Ge2SiC in P-6m2, at 0.5 GPa; rev-vdW-DF2 (remark: without LO-TO splitting); highest zone-center phonon frequency: 488 cm⁻¹
orthorhombic CdPb₂Se₃ in Immm; PET-OMat-S (machine-learned potential) (remark: without LO-TO splitting); highest zone-center phonon frequency: 139 cm⁻¹
hexagonal As₂Cd₃Cs₂Se in P6/mmm; PET-OMat-S+D3(BJ) (machine-learned potential) (remark: without LO-TO splitting); highest zone-center phonon frequency: 256 cm⁻¹
orthorhombic AsBrCaMg in Pmm2, lattice fixed to that of CaMgAsI; PBE (remark: without LO-TO splitting); highest zone-center phonon frequency: 320 cm⁻¹
monoclinic GeNiPtSi in Pm; PET-OMat-S (machine-learned potential) (remark: without LO-TO splitting); highest zone-center phonon frequency: 363 cm⁻¹
trigonal CaP₂Zn₂ in P3̄m1, +1.5% biaxial strain parallel to (112̄0); PBEsol (remark: without LO-TO splitting); highest zone-center phonon frequency: 290 cm⁻¹
trigonal AlCoCu in P3m1; PET-OMat-S (machine-learned potential) (remark: without LO-TO splitting); highest zone-center phonon frequency: 317 cm⁻¹
trigonal ordered Cd₀.₅Zn₀.₅Se₀.₅Te₀.₂₅S₀.₂₅ in P3m1, lattice fixed to that of Hg₂Zn₂Se₂TeS; r2SCAN (remark: without LO-TO splitting); highest zone-center phonon frequency: 303 cm⁻¹
tetragonal ordered Sn₀.₅Si₀.₅S₂ in P4̄m2; r²SCAN+rVV10 (remark: without LO-TO splitting); highest zone-center phonon frequency: 587 cm⁻¹
trigonal ordered In₀.₅Al₀.₅Sb in P3m1, uniaxial ε_[112̄0] = +1.5%, ε_⊥ = 0; PBEsol (remark: without LO-TO splitting); highest zone-center phonon frequency: 301 cm⁻¹
monoclinic ordered Sc₀.₅In₀.₂₅Al₀.₂₅N in C2/m; PET-OMat-S (machine-learned potential) (remark: without LO-TO splitting); highest zone-center phonon frequency: 632 cm⁻¹
rhombohedral BInNSb in R3m; PET-MAD-S 1.6 (machine-learned potential) (remark: without LO-TO splitting); highest zone-center phonon frequency: 916 cm⁻¹